| Formula | Space group | System | Theory | Calculated smallest direct gap [eV] |
|---|---|---|---|---|
| SbS2 | C2/m, No. 12 | under biaxial strain of +0.5% in the (001) plane | optB86b-vdW | 0.662 |